First-principles data

formula  symmetry  functional  remark  enthalpy of mixing ΔH_mix with respect to pure P3121 sulfur and P3121 selenium [meV/atom]
Se2S  C2, monoclinic  rev-vdW-DF2  doubtful: the cell and its end members may not have kept one structure  23.61